Simulation summary

Formula & Space group & System & Functional & max. atomic spin moment ms [Bohr magnetons] \\
\hline
SrMnSbF & P4/nmm, no. 129 & uniaxial [001] strain of +3% & RPBE & 3.499 \\
CdMnSeTe & Cm, no. 8 & - & DFT-LDA & 4.173 \\